an isolated Cl adatom on a freestanding 2H-phase MoS2 monolayer biaxially stretched by 4% was studied in HSE (remark: such values missed their lab check), where its trap level Et − Ev (0/+1) equals 0.44 eV, its trap depth Ec − Et (0/+1) equals 0.85 eV and its position of the +1/0 defect transition level relative to E_vac equals -5.71 eV.